Calculations on an O atom (neighbours Zn at 1.93 Å (which has 4 O), In at 2.19 Å (4 O), In at 2.31 Å (6 O), In at 2.36 Å (7 O); 3.24 Å from the defect) at interstitial H (charge -1; as H on metal; nearest metals In at 1.8 Å, Zn at 2.3 Å, Zn at 2.7 Å, Zn at 2.9 Å and Zn at 3.0 Å) in amorphous In-Zn-O with In:Zn = 1:1 with r2SCAN (remark: such values missed their lab check; a learned potential made the glass; usually not the lowest form at this charge; includes a lasting rearrangement of the glass) yield a ¹⁷O NMR quadrupolar coupling parameter C_Q of 3.31 MHz and a ηQ of 0.23.
With LAK on r²SCAN geometries, we obtain for an O atom (bonded to 2 In, 1 Ga and 1 Zn; 3.31 Å from the defect) at an O vacancy (charge +2; the missing O was bonded to 1 In, 1 Ga and 1 Zn; nearest metals Zn at 2.0 Å, Ga at 2.3 Å, In at 2.5 Å, Ga at 3.1 Å and Ga at 3.3 Å) in InGaZnO4 in the amorphous phase (remark: such values missed their lab check; a learned potential made the glass) a ¹⁷O NMR quadrupolar coupling parameter C_Q of 3.72 MHz.